Computed values

Q: What does r2SCAN on HSE06 geometries give for the Si(C)-Ti(Si) associate in 4H-SiC [P63mc, No. 186] (4H polytype, charge -1, spin 1/2, on the quasi-cubic site of C and the quasi-cubic site of Si, about Cs symmetry, nucleus: C with 4 Si at 1.87 to 1.89 Å, 3.99 Å from the atom with the most spin, mean of 2 alike) (remark: a mean over unlike nuclei or directions; in a test radical the isotropic part was over 25% off the all-electron value)?
A: The isotropic ¹³C hyperfine coupling a is 28.8 MHz and the axial ¹³C hyperfine coupling b (A∥ = a + 2b) is 1.05 MHz.